First-principles data

DFT-r2SCAN gives Nb3CN2 (Cm) a density of states within about 0.2 eV of the Fermi level of 0.437 states/eV per atom, a Drude plasma energy (mean over directions) of 3.736 eV and a resistivity times mean free path, ρλ (mean over directions) of 13.75 10⁻¹⁶ Ω m².

DFT-r2SCAN gives GaIn3N4 (Pmn21) a volume of 14.4 Å³ per atom.

DFT-PBEsol gives trigonal CaPbSeO6 (No. 149) (remark: without LO-TO splitting) a top optical phonon of 649 cm⁻¹.

OFR2 predicts that tetragonal SrPb2Bi (No. 123) (remark: doubtful) has a density of states within about 0.2 eV of the Fermi level of 0.576 states/eV per atom.